DFT results

DFT-PBEsol gives hexagonal BaBeGe (space group P6_3/mmc) a slope of wavenumber versus pressure for the highest mode at the Brillouin zone centre of 13.16 cm⁻¹ per GPa, a Grüneisen parameter γ of the highest Γ-point mode of 1.83, a Raman pressure coefficient ∂ω/∂p (highest-frequency Raman line) of 14.51 cm⁻¹ per GPa, a lowest Grüneisen coefficient of Brillouin-zone-centre vibrations with frequencies exceeding 50 cm⁻¹ of 0.41, a bulk modulus B under hydrostatic conditions of 49 GPa and a maximum zone-center phonon frequency without the nonanalytic correction of 351 cm⁻¹.
DFT-r2SCAN predicts that cubic NiAlGe (space group F-43m) has a slope of wavenumber versus pressure for the highest mode at the Brillouin zone centre of 4.18 cm⁻¹ per GPa, a Grüneisen parameter γ of the highest Γ-point mode of 1.94, a Raman pressure coefficient ∂ω/∂p (highest-frequency Raman line) of 4.18 cm⁻¹ per GPa, a lowest Grüneisen coefficient of Brillouin-zone-centre vibrations with frequencies exceeding 50 cm⁻¹ of 1.94, a bulk modulus B under hydrostatic conditions of 137 GPa and a maximum zone-center phonon frequency without the nonanalytic correction of 294 cm⁻¹.
DFT-PBEsol gives Ti3Cr2Ge3 (space group P63/mcm) a slope of wavenumber versus pressure for the highest mode at the Brillouin zone centre of 3.05 cm⁻¹ per GPa, a Grüneisen parameter γ of the highest Γ-point mode of 1.58, a Raman pressure coefficient ∂ω/∂p (highest-frequency Raman line) of 2.94 cm⁻¹ per GPa, a lowest Grüneisen coefficient of Brillouin-zone-centre vibrations with frequencies exceeding 50 cm⁻¹ of 0.91, a bulk modulus B under hydrostatic conditions of 173 GPa and a maximum zone-center phonon frequency without the nonanalytic correction of 336 cm⁻¹.
DFT-r2SCAN gives orthorhombic BeAlRhSe4 (space group Imma) a slope of wavenumber versus pressure for the highest mode at the Brillouin zone centre of 9.49 cm⁻¹ per GPa, a Grüneisen parameter γ of the highest Γ-point mode of 1.84, a Raman pressure coefficient ∂ω/∂p (highest-frequency Raman line) of 9.49 cm⁻¹ per GPa, a lowest Grüneisen coefficient of Brillouin-zone-centre vibrations with frequencies exceeding 50 cm⁻¹ of -0.32, a bulk modulus B under hydrostatic conditions of 88 GPa and a maximum zone-center phonon frequency without the nonanalytic correction of 453 cm⁻¹.
DFT-r2SCAN predicts that Lu2Ta3N4 (space group P63/mmc) has a slope of wavenumber versus pressure for the highest mode at the Brillouin zone centre of 3.44 cm⁻¹ per GPa, a Grüneisen parameter γ of the highest Γ-point mode of 1.39, a Raman pressure coefficient ∂ω/∂p (highest-frequency Raman line) of 3.44 cm⁻¹ per GPa, a lowest Grüneisen coefficient of Brillouin-zone-centre vibrations with frequencies exceeding 50 cm⁻¹ of 1.20, a bulk modulus B under hydrostatic conditions of 265 GPa and a maximum zone-center phonon frequency without the nonanalytic correction of 657 cm⁻¹.
DFT-r2SCAN predicts that ScZr2N3 (space group P63mc) has a slope of wavenumber versus pressure for the highest mode at the Brillouin zone centre of 3.38 cm⁻¹ per GPa, a Grüneisen parameter γ of the highest Γ-point mode of 1.34, a Raman pressure coefficient ∂ω/∂p (highest-frequency Raman line) of 3.46 cm⁻¹ per GPa, a lowest Grüneisen coefficient of Brillouin-zone-centre vibrations with frequencies exceeding 50 cm⁻¹ of 1.23 and a bulk modulus B under hydrostatic conditions of 241 GPa.